[DFT (r2SCAN)] Gd₂Zn(SO₄)₂(TeO₃)₂ (P-1, No. 2), neutral Te vacancy, Te-rich: ΔE_f = 6.28 eV
[r²SCAN+rVV10] CuAlCOCl₄ (P-1, No. 2), (011)-oriented surface, outermost layer O (out of OCl), subsurface C, Cl (out of OCl) and Cu, from the bulk band edges: ionization energy = 6.69 eV
[DFT (r2SCAN)] Hf3CN2 (Immm), (011) surface, ending in half a plane of Hf over N, Hf and C: workfunction = 3.09 eV
[DFT (r2SCAN)] VSbO5 (C2/c), (110) surface, ending in O (out of VO) over V (out of VO) and O: filled surface-state level above E_v = 0.75 eV, average surface stress (f_xx + f_yy)/2 (positive in tension) = 0.2 N/m
[r²SCAN+rVV10 with HSE06 band edges] Ag₂InGaSe₄ (I-4, No. 82), Mg-for-In substitution, in the growth limit that most favours this defect: charge-state 0 formation energy (E_F at the VB maximum) = 0.93 eV, charge-state -1 formation energy (E_F at the VB maximum) = 0.98 eV
[hybrid DFT (HSE06)] IrV₃O₉ (C2/c, No. 15), W-for-vanadium substitution, crystallographic site 8f, atomic coordinates (0.12, 0.1, 0.18) (remark: further charges may be stable): (+1/0) charge transition level above the VBM = 0.87 eV, donor ionization energy (+1/0) = 0.80 eV
[hybrid DFT (HSE06)] ordered Hf₀.₅Ti₀.₅O₂ (I-4m2, No. 119), (001)-oriented surface, outermost layer O, subsurface Hf, from the bulk band edges: CBM depth below vacuum = 3.80 eV
[r²SCAN+U] Cr2TeO6 (P42/mnm), (100) surface, ending in 3 O over Cr2Te: filled surface-state level above E_v = 0.68 eV, average surface stress (f_xx + f_yy)/2 (positive in tension) = 1.2 N/m
[r²SCAN with HSE06 band edges] Y₃CuGeSe₇ (P6₃, No. 173), Zr-for-Y substitution, in the growth limit that most favours this defect: charge-state +1 formation energy (E_F at the VB maximum) = -0.17 eV, charge-state 0 formation energy (E_F at the VB maximum) = 1.48 eV, charge-state -1 formation energy (E_F at the VB maximum) = 3.72 eV
[r²SCAN+rVV10 with HSE06 band edges] YPSe₃S (P-1, No. 2), Ho-for-Y substitution, in the growth limit that most favours this defect: charge-state 0 formation energy (E_F at the VB maximum) = 0.04 eV, charge-state -2 formation energy (E_F at the VB maximum) = 5.19 eV
[DFT (r2SCAN)] Zr₂Te (Pnma, No. 62), (001)-oriented surface, outermost layer Te, subsurface 2 Zr and, on the other side, outermost layer Te, subsurface Zr: mean E_surf = 1.28 J m⁻², tensile surface stress averaged over both faces and all in-plane directions = 1.3 N/m
[r²SCAN with HSE06 band edges] W₂O₃(PO₄)₂ (Pnma, No. 62), Sb-for-W substitution, direct coordinates 0.2 0.25 0.6, Wyckoff symbol 4c: (+1/0) charge transition level above the VBM = 1.26 eV, donor ionization energy (+1/0) = 2.70 eV, acceptor ionization energy (0/−1) = 2.74 eV, (0/−1) charge transition level below the CBM = 1.22 eV
[DFT (r2SCAN)] B2 ScPt (Pm-3m), (110) surface, ending in ScPt over ScPt: average surface stress (f_xx + f_yy)/2 (positive in tension) = 2.2 N/m
[r²SCAN with HSE06 band edges] cadmium carbodiimide (R-3m, No. 166), N interstitial: (+1/0) charge transition level above the VBM = 0.21 eV, donor ionization energy (+1/0) = 3.42 eV, acceptor ionization energy (0/−1) = 1.94 eV, (0/−1) charge transition level below the CBM = 1.69 eV, (−1/−2) charge transition level above the VBM = 2.50 eV, (−1/−2) charge transition level below the CBM = 1.13 eV
[r²SCAN+U] ilmenite-type MnGeO3 (R-3), (01-12) surface, ending in O over O and Mn, from the bulk band edges: CBM depth below vacuum = 3.21 eV
[hybrid DFT (HSE06)] MgAgAs-type ErPtSb, (110)-oriented surface, outermost layer ErPtSb, subsurface ErPtSb, from the bulk band edges (remark: 4f levels left out): ionization energy = 3.81 eV